{"formula": "amorphous SiO2 with 4.1 OH per 100 Å² of surface", "case": "ethanethiol adsorbed, A = 1.45 nm², P = 10 Pa", "xc": "transition-state theory on optB88-vdW//r2SCAN+rVV10", "remark": "not checked against measurements; one patch of a glass that a learned potential made; the slab has a lower form", "log₁₀ of the equilibrium fractional surface coverage of the undissociated molecule at 250 °C, reactions excluded": -3.4}